DFT results

When the O self-interstitial (O_{i}) in α-Al2O3 (q = -2, point group C2) is calculated with HSE06 at r2SCAN's lattice, the O–Al separation averaged over 3 neighbours of the defect's oxygen atom (80-site supercell, single-k-point sampling) is 1.874 Å.